Calculated properties

Calculations on the reaction [C4H9S]* + HfCl4 → Cl* + [C4H9S]HfCl3 at a full inhibitor layer of butanethiol (bound by BuSH + NH2* → C4H9S* + NH3; 3.8 per nm²) on aminated m-HfO2(001) with 3.8 bridging NH2/nm² and 3.8 bridging OH/nm² (1.06 nm² cell, gas at 10 Pa) with transition-state theory on rev-vdW-DF2//r²SCAN+rVV10 (remark: not checked against measurements; from a constrained structure, not a true saddle; the constraint may raise the top; the slab has a lower form; with estimated vibrations) yield a log10 of the rate constant of the reaction from the adsorbed state in s⁻¹ (250 °C) of 0.9.